| Crystal | Space group | Theory | Remark | Result |
|---|---|---|---|---|
| IrK2O12Os3 | C2 | r²SCAN | - | minimum Os–O interatomic distance 1.86 Å; minimum Ir–O interatomic distance 1.94 Å; minimum K–O interatomic distance 2.82 Å |
| NpO8Tl2Y | Cmmm | r²SCAN | - | theoretical min. direct gap 0.72 eV; theoretical band gap with SOC 0.55 eV |
| F6K2NaTi | Immm | HSE | - | magnitude of the largest Ti magnetic moment within atomic spheres 0.72 μB |
| UOBr3 | C2/m | r²SCAN+rVV10 | - | average electron effective mass 9.10 m_0 |
| BrErMoO4 | P-1 | r²SCAN | 4f levels left out | E_hull 0.0 meV per atom; ρ_calc 5.55 g/cm³ |
| BSi3Zr5 | P6_3/mcm | r²SCAN | - | color coordinate L* 76; CIE a* -2; b* value 0.00; chroma C* 2 |
| BaPd2O3 | I41/amd | r²SCAN shifted to the HSE06 gap | - | direct-transition absorption onset at α = 1 × 10⁴ cm⁻¹ 3.03 eV; theoretical energy difference ΔE (absorption onset minus band gap) 0.27 eV; direct-transition absorption onset at α = 10 × 10⁴ cm⁻¹ 3.34 eV; α_direct at λ = 589 nm 0.00 per μm; ideal solar cell efficiency for a 0.5 μm thick absorber with direct absorption only 3.6 % |
| Cr4Ni | Fmmm | r²SCAN | - | ΔHf 0.06 eV/atom |